With PBE+U, we obtain for HgNi2P2O8 (#70) a formation energy of -1.9 eV per atom.
With revTPSS, we obtain for Sn3Ge4Te7 (C2/m) (remark: doubtful: it includes the strain energy of another functional's geometry) a formation energy of -0.2 eV per atom.
Calculations on tetragonal perovskite PbTiO3 with DFT-PBE (remark: doubtful: it relaxed to a cell whose proportions differ from the given one's by over 8%) yield a formation energy of -2.3 eV per atom. Experimentally, PbTiO3 (P4mm) has a formation enthalpy of -1198.7 kJ/mol (macedonite, 298.15 K).
Calculations on LaLuSe3 (C2/m) with MACE-MPA-0 (machine-learned potential) (remark: doubtful: it relaxed to a cell whose proportions differ from the given one's by over 8%) yield a formation energy of -1.8 eV per atom.
With PET-MAD-S 1.6+D3(BJ) (machine-learned potential), we obtain for Al2B4N5As (Amm2) a formation energy of -0.4 eV per atom.
Calculations on Ti2Nb3ZrN6 (#156) with DFT-PBE (remark: doubtful: it includes the strain energy of another functional's geometry) yield a formation energy of -1.5 eV per atom.
Calculations on W2SSe3 (#164) with DFT-PBE (remark: doubtful: it includes the strain energy of another functional's geometry) yield a formation energy of -0.6 eV per atom.
With MACE-MPA-0 (machine-learned potential), we obtain for NaBiZr2O6 (P4mm) a formation energy of -2.7 eV per atom.